Simulation summary

Crystal, Space group, Case, Method, Net spin on the atom (in its Voronoi cell) [electrons], Net s spin on the atom (in its PAW sphere) [electrons], Net p spin on the atom (in its PAW sphere) [electrons], Net d spin on the atom (in its PAW sphere) [electrons]
diamond cubic Si, Fd-3m, "interstitial Ru, charge -1, spin 1/2, about D2d symmetry, nucleus: Si with 4 Si at 2.31 to 2.38 Å and 1 Ru at 2.44 Å, 2.44 Å from the atom with the most spin, mean of 4 alike", HSE06, 0.056, 0.001, 0.026, -0.001